When Sc2GaAlN4 (P4/mmm) (+2.4% biaxial strain in the (001) plane, other dimensions held) is calculated with r2SCAN, the ΔE vs. the undeformed cell is 17.71 meV atom⁻¹ and the half-trace of the in-plane stress tensor (compression negative) is 10.98 GPa.
We ran r2SCAN on CuPbAsO4 (P-1) (+1.5% biaxial strain in the (001) plane, other dimensions held) and found that its ΔE vs. the undeformed cell is 2.231 meV atom⁻¹ and its half-trace of the in-plane stress tensor (compression negative) is 1.485 GPa.
We ran PET-OMat-S (machine-learned potential) on Zr4Mo4Al3Ga (Amm2) ((001) plane strained biaxially by -1.2%) and found that its ΔE vs. the undeformed cell is 4.868 meV atom⁻¹ and its half-trace of the in-plane stress tensor (compression negative) is -3.623 GPa.
When AgAu2TeSe3I (Cm) (-1.5% [001] uniaxial strain) is calculated with r2SCAN, the ΔE vs. the undeformed cell is 0.136 meV atom⁻¹ and the uniaxial normal stress (compression negative) is -0.094 GPa.
We ran PBEsol on AgTaO3 (C2/m) (-0.8% biaxial strain in the (010) plane) and found that its ΔE vs. the undeformed cell is 1.013 meV atom⁻¹ and its half-trace of the in-plane stress tensor (compression negative) is -1.420 GPa.
We ran PET-MAD-S 1.6+D3(BJ) (machine-learned potential) on RaMgPH (P3m1) ((0001) biaxial strain, ε∥ = +1%, ε⊥ = 0) and found that its ΔE vs. the undeformed cell is 1.696 meV atom⁻¹ and its half-trace of the in-plane stress tensor (compression negative) is 1.148 GPa.
When hafnium silicate (HfSiO4) (I4_1/amd) ((100) plane strained biaxially by +1%) is calculated with r2SCAN, the ΔE vs. the undeformed cell is 3.747 meV atom⁻¹ and the half-trace of the in-plane stress tensor (compression negative) is 5.459 GPa.
When ZnCd4S2Se3 (R3m) (-1% biaxial strain in the (0001) plane) is calculated with Stillinger-Weber (force field), the ΔE vs. the undeformed cell is 2.136 meV atom⁻¹ and the half-trace of the in-plane stress tensor (compression negative) is -1.355 GPa.
We ran r2SCAN on InGa4P3Sb2 (R3m) ((0001) plane strained biaxially by +1.5%) and found that its ΔE vs. the undeformed cell is 4.922 meV atom⁻¹ and its half-trace of the in-plane stress tensor (compression negative) is 2.074 GPa.
We ran LDA on AgZnVO4 (I-4) (-0.8% biaxial strain in the (100) plane) and found that its ΔE vs. the undeformed cell is 0.396 meV atom⁻¹ and its half-trace of the in-plane stress tensor (compression negative) is -0.552 GPa.
When Ba3Zr2PbO9 (P-3m1) (-2.25% biaxial strain in the (0001) plane, other dimensions held) is calculated with MACE-MPA-0 (machine-learned potential), the ΔE vs. the undeformed cell is 16.36 meV atom⁻¹ and the half-trace of the in-plane stress tensor (compression negative) is -7.798 GPa.
We ran LDA on zinc-blende magnesium telluride (+1.2% [110] uniaxial strain) and found that its ΔE vs. the undeformed cell is 0.450 meV atom⁻¹ and its uniaxial normal stress (compression negative) is 0.407 GPa.
When Pd2Cl5F3 (Cm) ((001) plane strained biaxially by -2.4%) is calculated with WC, the ΔE vs. the undeformed cell is 4.887 meV atom⁻¹ and the half-trace of the in-plane stress tensor (compression negative) is -1.794 GPa.
When HfSnS4 (P3m1) ((0001) plane strained biaxially by -1.5%) is calculated with r2SCAN+D3(BJ), the ΔE vs. the undeformed cell is 5.906 meV atom⁻¹ and the half-trace of the in-plane stress tensor (compression negative) is -2.752 GPa.
When Mg2Zn3O5 (I4/mmm) (+3% biaxial strain in the (001) plane, other dimensions held) is calculated with r2SCAN, the ΔE vs. the undeformed cell is 19.66 meV atom⁻¹ and the half-trace of the in-plane stress tensor (compression negative) is 10.18 GPa.
When CdHg4SeTe4 (R3m) ((11-20) plane strained biaxially by +3%) is calculated with HSE12s, the ΔE vs. the undeformed cell is 13.64 meV atom⁻¹ and the half-trace of the in-plane stress tensor (compression negative) is 2.128 GPa.
We ran r2SCAN on Mg2SeTe (P3m1) ((0001) plane strained biaxially by -1.5%) and found that its ΔE vs. the undeformed cell is 3.224 meV atom⁻¹ and its half-trace of the in-plane stress tensor (compression negative) is -1.165 GPa.
We ran PET-OMat-S (machine-learned potential) on AgAuSn8 (C222) (-2% biaxial strain in the (100) plane) and found that its ΔE vs. the undeformed cell is 3.765 meV atom⁻¹ and its half-trace of the in-plane stress tensor (compression negative) is -1.131 GPa.
We ran r2SCAN on NaLuS2 (R-3m) (-3% biaxial strain in the (0001) plane) and found that its ΔE vs. the undeformed cell is 17.48 meV atom⁻¹ and its half-trace of the in-plane stress tensor (compression negative) is -4.495 GPa.
We ran r2SCAN on zirconium titanate (ZrTiO4) (C2) ((001) plane strained biaxially by +3%) and found that its ΔE vs. the undeformed cell is 14.75 meV atom⁻¹ and its half-trace of the in-plane stress tensor (compression negative) is 5.949 GPa.
When MgCd2S3 (P3m1) ((0001) plane strained biaxially by -3%) is calculated with r2SCAN, the ΔE vs. the undeformed cell is 13.34 meV atom⁻¹ and the half-trace of the in-plane stress tensor (compression negative) is -2.969 GPa.
We ran Stillinger-Weber (force field) on CdHgZn2S4 (R3m) (-4.5% strain along [11-20], no Poisson relaxation) and found that its ΔE vs. the undeformed cell is 17.95 meV atom⁻¹ and its uniaxial normal stress (compression negative) is -5.393 GPa.
When Ag3SO4F (P-43m) (-3% strain along [110], no Poisson relaxation) is calculated with PBEsol, the ΔE vs. the undeformed cell is 3.329 meV atom⁻¹ and the uniaxial normal stress (compression negative) is -2.741 GPa.
When α-Zr2N2S (-0.8% [0001] uniaxial strain) is calculated with PBEsol, the ΔE vs. the undeformed cell is 0.628 meV atom⁻¹ and the uniaxial normal stress (compression negative) is -1.706 GPa.
When ZrW2S5Se (Cm) ((001) plane strained biaxially by +1.5%) is calculated with r2SCAN+rVV10, the ΔE vs. the undeformed cell is 3.343 meV atom⁻¹ and the half-trace of the in-plane stress tensor (compression negative) is 1.705 GPa.
We ran SevenNet-l3i5 (machine-learned potential) on Sr2PtH4 (I4/mmm) (+2% biaxial strain in the (001) plane, other dimensions held) and found that its ΔE vs. the undeformed cell is 3.463 meV atom⁻¹ and its half-trace of the in-plane stress tensor (compression negative) is 1.802 GPa.
When Be2SnGeAs4 (I-4) ((001) plane strained biaxially by -1%) is calculated with PET-OMat-S (machine-learned potential), the ΔE vs. the undeformed cell is 1.571 meV atom⁻¹ and the half-trace of the in-plane stress tensor (compression negative) is -1.193 GPa.
We ran r2SCAN on scheelite-type calcium molybdate (+3% [110] uniaxial strain) and found that its ΔE vs. the undeformed cell is 3.710 meV atom⁻¹ and its uniaxial normal stress (compression negative) is 2.955 GPa.
We ran AM05+U on 15R-ZnS (R3m) (+0.8% biaxial strain in the (0001) plane) and found that its ΔE vs. the undeformed cell is 1.102 meV atom⁻¹ and its half-trace of the in-plane stress tensor (compression negative) is 1.232 GPa.
We ran PET-OMat-S (machine-learned potential) on Zr2PdSb3 (P-4m2) ((001) plane strained biaxially by +1.5%) and found that its ΔE vs. the undeformed cell is 4.262 meV atom⁻¹ and its half-trace of the in-plane stress tensor (compression negative) is 1.936 GPa.
When MgZn5S4Se2 (P3m1) ((0001) plane strained biaxially by +2%) is calculated with optPBE-vdW, the ΔE vs. the undeformed cell is 6.239 meV atom⁻¹ and the half-trace of the in-plane stress tensor (compression negative) is 2.289 GPa.
When Al2NP (Pmn21) (+3% biaxial strain in the (001) plane) is calculated with r2SCAN, the ΔE vs. the undeformed cell is 23.83 meV atom⁻¹ and the half-trace of the in-plane stress tensor (compression negative) is 8.354 GPa.